DFT results

formula  space group  functional  result
Ti9C7  P-31m, No. 162  r2SCAN  net spin moment 0.00 Bohr magnetons per atom
rock-salt LiH(100) covered by hexagonal PtSb(10-10)  -  r2SCAN+rVV10  shortest film–substrate distance 2.99 Å; dipole-induced potential shift at the interface 0.392 eV